DFT results

Crystal	Space group	Case	Theory	Result
ZnMn2CdSe4	Pm	under biaxial strain of -1.5% in the (100) plane	PBE	largest spin moment on one atom 4.080 μB; energy relative to the unstrained cell 3.307 meV/atom; mean in-plane stress, positive in tension -1.338 GPa
Cr2Ca2SrO7	Cmcm	-	r2SCAN	net moment 0.0 μB/atom